corundum (aluminum(III) oxide), Zr atom occupying an Al lattice site adjacent to a Ca atom occupying an Al lattice site, charge +1, spin 1/2, about C1 symmetry, nucleus: Al with 6 O at 1.80 to 2.01 Å, 1.97 Å from the atom with the most spin by HSE06 → quadrupole coupling eQVzz/h of ²⁷Al 4.77 MHz, field-gradient asymmetry η 0.37, net spin on the atom (in its Voronoi cell) -0.007 electrons, net s spin on the atom (in its PAW sphere) -0.002 electrons, net p spin on the atom (in its PAW sphere) -0.003 electrons, net d spin on the atom (in its PAW sphere) -0.002 electrons
w-aluminium nitride, Al-site vacancy adjacent to a S atom occupying a N lattice site, charge -1, spin 1/2, about C1 symmetry, nucleus: Al with 4 N at 1.87 to 1.90 Å, 1.87 Å from the atom with the most spin by PBEsol on HSE06 geometries → quadrupole coupling eQVzz/h of ²⁷Al 3.81 MHz, net spin on the atom (in its Voronoi cell) 0.002 electrons